First-principles data

Q: What does r2SCAN meta-GGA give for an O atom (bonded to 2 In and 1 Ga; 3.08 Å from the defect) at interstitial H (charge +1; as a hydroxyl; nearest metals Ga at 2.5 Å, In at 2.6 Å, In at 2.8 Å, Zn at 2.8 Å and Ga at 2.8 Å) in non-crystalline InGaZnO4 (remark: such values missed their lab check; a learned potential made the glass; the sign means little, as η is near 1)?
A: The ¹⁷O quadrupole coupling constant (C_Q) is -5.06 MHz and the quadrupolar asymmetry is 0.94.

Task: estimate the HSE06 on r2SCAN geometries result for an O atom (bonded to 1 In and 2 Zn; 2.44 Å from the defect) at an O vacancy holding two H (charge 0; as two H on metals; the missing O was bonded to 1 In and 3 Zn; nearest metals Zn at 1.8 Å, In at 2.1 Å, Zn at 2.1 Å, Zn at 2.6 Å and Zn at 3.5 Å) in amorphous In-Ga-Zn oxide (In:Ga:Zn = 1:1:2) (remark: such values missed their lab check; a learned potential made the glass).
Answer: ¹⁷O quadrupole coupling constant (C_Q) 4.72 MHz

Q: What does LAK on r2SCAN geometries give for an O atom (bonded to 2 In and 1 Ga; to 2 In and 2 Ga without the defect; 3.13 Å from the defect) at interstitial H (charge -1; as H on metal; nearest metals Ga at 1.7 Å, Ga at 1.8 Å, Ga at 2.3 Å, Ga at 2.8 Å and In at 3.3 Å) in amorphous indium-gallium oxide (1:5 In:Ga) (remark: such values missed their lab check; a learned potential made the glass; usually not the lowest form at this charge)?
A: The ¹⁷O quadrupole coupling constant (C_Q) is 4.04 MHz.

Task: estimate the r2SCAN meta-GGA result for an O atom (bonded to 4 In; 2.59 Å from the defect) at interstitial H (charge -1; as H on metal; nearest metals In at 1.8 Å, In at 2.6 Å, In at 2.7 Å, In at 3.0 Å and In at 3.1 Å) in amorphous In-Zn oxide (In:Zn = 5:1) (remark: such values missed their lab check; a learned potential made the glass; usually not the lowest form at this charge).
Answer: ¹⁷O quadrupole coupling constant (C_Q) -2.46 MHz and quadrupolar asymmetry 0.74